DFT results

PBEsol ΔSCF on r2SCAN+rVV10 geometries run on Mo(110), with half a layer of O in threefold hollows (2×1), surface Mo atom (bonded to O, H and 10 Mo; 1.2 Å below the adsorbate-free surface's top heavy atom; one of 2 alike) beside reacted SiH2(NEt2)2 (split into C8H21N2Si (on O) and H (on Mo)), coverage 0.55 per nm² (remark: its lab check passed, but had no case like this; other products may be lower) finished: Mo 3d5/2 BE (vs. E_F, one-point calibration to experiment) = 227.97 eV, E_B(Mo 3d5/2) − E_B(substrate Mo 3d5/2) = 0.08 eV
PBEsol ΔSCF on r2SCAN geometries run on amorphous Al2O3 between Mo(110) electrodes with 6.2 more O per nm², Mo atom (bonded to 1 H at 1.85 Å and 10 Mo at 2.62 to 3.16 Å; bonded to the added H; 2.0 Å into the electrode from the electrode's outer plane) at interstitial H (3.3 Å into the electrode from the electrode's outer plane) in a stack (remark: atoms' shifts narrowly missed their lab check; one small model of the interface; the stack has a lower, rebuilt form) finished: Fermi-level-referenced Mo 3d5/2 binding energy (calibrated with one measured line) = 228.11 eV, ΔE_B(Mo 3d) relative to the electrode-interior average without the defect = -0.02 eV, molybdenum 3d chemical shift excluding final-state screening, referred to the average photoemission line inside the electrode when the defect is not present = 0.02 eV, Mo 3d CLS, final-state part (ref. electrode interior mean, no defect) = -0.04 eV
RPBE ΔSCF on r2SCAN+rVV10 geometries run on bare Cu(100), Mo atom (bonded to 6 C) of intact adsorbed Mo(CO)6, coverage 0.99 per nm² (remark: its lab check passed, but had no case like this; its calibration, in a metal, may not carry over; at best metastable, as a reacted form is lower; less sure for a transition metal in a compound) finished: Mo 3d5/2 BE (vs. E_F, one-point calibration to experiment) = 228.45 eV